formula, symmetry, system, method, result
Zn2Rh2Y (100), "P4/mbm, no. 127", 7.2 Å film, PBEsol, DOS within ~0.2 eV of E_F 0.512 states/eV per atom
TiHfN, "P3m1, no. 156", "O_N, 1 in 9", AM05, DOS within ~0.4 eV of E_F 0.751 states/eV per atom
OsHfAs, "P31m, no. 157", "neutral V_Os, 27-atom cell, from the pure elements", PBEsol, defect formation enthalpy ΔH_f 0.19 eV
Ga2In4P3Sb3, "P1, no. 1", "neutral V_In (site 4 of 4), 36-atom cell", SOGGA, DOS within ~0.4 eV of E_F 0.239 states/eV per atom
InAg8 (100), "I4/mmm, no. 139", 8.7 Å film, vdW-DF2, vacuum work function 4.31 eV
Cu2BaSe2 (11-20), "P-3m1, no. 164", 10.4 Å film, PBEsol, surface energy 0.35 J/m2
Pt5Mg2AsP, "P4mm, no. 99", -, MS-B86bl, DOS within ~0.4 eV of E_F 0.297 states/eV per atom
Au2Nb, "P6/mmm, no. 191", "Pt_Au, 5.56% Pt", PBEsol, DOS within ~0.4 eV of E_F 0.329 states/eV per atom